Calculated properties

r²SCAN predicts that Li₂PtPoO₆ in Pnn2 has a b-axis hole effective mass of 1.1 m_0, an effective hole mass parallel to a of 3.6 m_0 and a hole effective mass along the c axis of 9.7 m_0.
r²SCAN gives Pd₂SnSi in P2₁/m an absorption cross section per unit volume of a small sphere in water from 400 to 700 nm of 15 μm²/μm³ and an absorption cross section per unit volume of a small sphere in water from 700 to 1350 nm of 5.7 μm²/μm³.
r2SCAN+rVV10 gives BaCuSb in P-6m2 a lightness (L*) of 73, a CIE a* of 6, a b* value of 13 and a C*_ab of 14.
r2SCAN+U predicts that NaCeIn₂I₆ in R3 has an in-plane (ab) hole effective mass of 1.3 m_0 and a hole effective mass along the c axis of 4.0 m_0.